Computed values

Li3FeN2 (Ibam, No. 72) by r2SCAN => mass density 3.16 g/cm³, energy relative to competing phases -97 meV atom⁻¹, E_coh 3.73 eV/atom
wolframite-type MnMoO4 (P2/c) by r2SCAN+rVV10 => mass density 5.39 g/cm³, E_coh 5.68 eV/atom; vs experiment: MnMoO4 (C2/m): density = 4.05 g/cm³
NaOH (Pbcm, No. 57) by r2SCAN+D3 => mass density 2.40 g/cm³, energy relative to competing phases -146 meV atom⁻¹; vs experiment: NaOH (Cmcm): density = 2.03 g/cm³
MoCl4 (P2/m, No. 10) by r2SCAN+rVV10 => mass density 3.29 g/cm³, E_coh 3.38 eV/atom, DOS(EF) 0.58 per eV per atom; vs experiment: MoCl4 (phase not stated): density = 3.192 g/cm³, cohesive energy = 3.37 eV per atom (heats of formation)
RuIrBr6 (P-31m, No. 162) by r2SCAN+rVV10 => mass density 5.96 g/cm³, E_coh 3.25 eV/atom
KMo2F7 (Fm-3m, No. 225) by r2SCAN+U => mass density 4.33 g/cm³, energy relative to competing phases 287 meV atom⁻¹
LiTc (P-6m2, No. 187), no spin by r2SCAN => mass density 5.68 g/cm³, E_coh 3.76 eV/atom, DOS(EF) 0.80 per eV per atom
CaRh2B (P6222, No. 180) by r2SCAN => mass density 6.91 g/cm³, energy relative to competing phases 124 meV atom⁻¹, E_coh 5.28 eV/atom, DOS(EF) 0.40 per eV per atom
Sr2CuMnO5 (Pmmm, No. 47) by r2SCAN+U => mass density 5.66 g/cm³, energy relative to competing phases 33 meV atom⁻¹, DOS(EF) 0.03 per eV per atom
ZnIn2Te4 (R3m, No. 160) by r2SCAN+rVV10 => mass density 5.93 g/cm³, energy relative to competing phases 74 meV atom⁻¹, E_coh 2.83 eV/atom; vs experiment: ZnIn2Te4 (defect chalcopyrite, I-4): density = 5.83 g/cm³
Mn3O2(SO4)2 (P-1, No. 2) by r2SCAN => mass density 3.62 g/cm³, E_coh 4.65 eV/atom
LaThBi (I4/mmm, No. 139) by r2SCAN+rVV10 => mass density 9.73 g/cm³, E_coh 5.19 eV/atom, DOS(EF) 0.826 per eV per atom